## OH-terminated α-cristobalite SiO$_{2}$(101) with 4.9 single Si-OH groups per nm², band of the Si-O stretch of OH bonded to Si (mixed with the bend of OH bonded to Si; motion of the slab's own bonds; the higher in wavenumber of 2 such; one mode per cell) at the reacting site before the step O-SiMe3* + SiH(NMe2)3 → O-SiH(NMe2)2* + SiMe3(NMe2) (earlier: SiMe3(NMe2) binds at O-H and loses NMe2 as HNMe2), cell area 1.6 nm²
r2SCAN+rVV10 results
remark: not checked against measurements
infrared intensity (per cell, field normal to the surface): 2.4 km/mol